crystal	space group	method	result
Mg2SrO3	P-3m1	PBEsol	calculated smallest direct gap 3.510 eV
AlCu₂Hf	#194	r²SCAN	density 9.233 g/cm³; mean distance to the nearest neighbour 2.556 Å; lattice constant a 4.178 Å; lattice constant c 7.915 Å; mean distance from the Hf site to its 8 nearest neighbours 2.717 Å